Compound	Space group	Functional	Result
K2Y3Mn2Te8	P-3m1	DFT-PBE	magnetic moment 0.60 Bohr magnetons per atom
Ag2ZnSnS4	I-4	DFT-HSE06	computed minimum direct energy gap 1.64 eV
Na2LiSn	F-43m	DFT-PBEsol	V/N 23.8 A^3/atom
sodium orthophosphate	I-42d	DFT-r2SCAN	computed E_gap 5.38 eV
YAlO3	R-3c	DFT-r2SCAN	magnetic moment 0.00 Bohr magnetons per atom
Rb4EuSi2Te6	C2	DFT-PBE	V/N 40.6 A^3/atom
ZnNiO2	P4/mmm	DFT-r2SCAN	shear modulus μ 89 GPa; E-modulus 234 GPa
HfMoSn4	F222	DFT-r2SCAN	formation enthalpy -0.05 eV atom⁻¹